DFT-PBE predicts that PbGeSSe (Pmm2) has an atomic volume of 27 Å^3/atom.